When a bromine dopant on a sulfur site (BrS) in molybdenite (MoS2) [P63/mmc, hexagonal] is calculated with r2SCAN+rVV10 with HSE06 band edges, the number of singly occupied orbitals in the +1 charge state is 0.00, the number of singly occupied orbitals in the 0 charge state is 1 and the number of singly occupied orbitals in the -1 charge state is 2. When a silicon vacancy defect (VSi) in Cd1 Cu2 S2 Se2 Si1 [C2, monoclinic] is calculated with r2SCAN with HSE06 band edges, the number of singly occupied orbitals in the +2 charge state is 0.00, the number of singly occupied orbitals in the +1 charge state is 1, the number of singly occupied orbitals in the 0 charge state is 0.00, the number of singly occupied orbitals in the -1 charge state is 3, the number of singly occupied orbitals in the -2 charge state is 0.00 and the number of singly occupied orbitals in the -3 charge state is 1. We ran r2SCAN with HSE06 band edges on Zn vacancy in Ba2ZnSi2O7 [C2/c] and found that its number of singly occupied orbitals in the +2 charge state is 0.00, its number of singly occupied orbitals in the +1 charge state is 1, its number of singly occupied orbitals in the 0 charge state is 0.00, its number of singly occupied orbitals in the -1 charge state is 1 and its number of singly occupied orbitals in the -2 charge state is 0.00. We ran r2SCAN+rVV10 with HSE06 band edges on a sulfur dopant on an oxygen site (SO) in C6H6N4O3Pb [P-1, triclinic] (site multiplicity 2, Wyckoff letter i, coordinates 0.19, 0.34, 0.51) (remark: further charges may be stable) and found that its number of singly occupied orbitals in the +1 charge state is 1 and its number of singly occupied orbitals in the 0 charge state is 0.00.